r2SCAN gives Ba2Au5In3 in Ibam a calculated E_gap with SO coupling of 0.00 eV. r2SCAN predicts that YPt₂GeSi in P4/nmm, No. 129 has a volume-normalized absorption cross section of a small nanosphere in water (400–700 nm) of 22 μm²/μm³ and a volume-normalized absorption cross section of a small nanosphere in water (700–1350 nm) of 6.3 μm²/μm³. r2SCAN+U gives CeHg₂Co₃F₁₂ in C2/m, No. 12 a V/N of 18.9 Å3/atom. r2SCAN predicts that Ni₂ZnAl in Fm3̄m, No. 225 has a density of states at the Fermi level of 0.50 per eV per atom. r2SCAN gives Sc₄Mg₅Ag₂ in P2/m, No. 10 a Bader volume averaged over Sc sites of 16.3 Å³, a Bader volume averaged over Mg sites of 20.8 Å³ and a Bader volume averaged over Ag sites of 34.7 Å³. r2SCAN predicts that Y₂Cu₂Ga in Immm, No. 71 has a V/N of 19.6 Å3/atom. r2SCAN+U+rVV10 predicts that Ra₂CuBr₆ in P2₁/c, No. 14 has a formation energy per atom of -1.80 eV/atom. r2SCAN+rVV10 gives SrAuBi in P6₃mc, No. 186 a stiffness matrix element C11 of 115 GPa, a stiffness matrix element C12 of 62.3 GPa, a stiffness matrix element C13 of 19.1 GPa, a stiffness matrix element C33 of 48.1 GPa and a stiffness matrix element C44 of 23.5 GPa. r2SCAN+U predicts that K2U(PO4)2 in P-3 has a Bader volume averaged over K sites of 20.4 Å³, a Bader volume averaged over U sites of 17.4 Å³, a Bader volume averaged over P sites of 2.8 Å³ and a Bader volume averaged over O sites of 17.5 Å³. r2SCAN + SOC gives LaB₂O₄Br in P1̄, No. 2 a spin splitting of the valence band of 0.00 meV, a spin-splitting parameter α of the valence band of 0.00 eV Å, a CB spin splitting of 0.00 meV and a coefficient α of the linear-in-k spin splitting in the conduction band of 0.00 eV Å. r2SCAN predicts that C₉H₁₁Br₂NO₂ in P1̄, No. 2 has a r2SCAN gap without SOC of 2.91 eV. r2SCAN+rVV10 shifted to the HSE06 gap gives CsTl3Br8 in P-3m1 a calculated optical absorption onset relative to E_g of 0.16 eV, an optical absorption edge at 10 μm⁻¹ (direct transitions only) of 2.97 eV, an α_dir(589 nm) of 0.00 per μm and a maximum theoretical PV efficiency for a 0.5-micrometer-thick absorber (direct absorption only) of 12.4 %.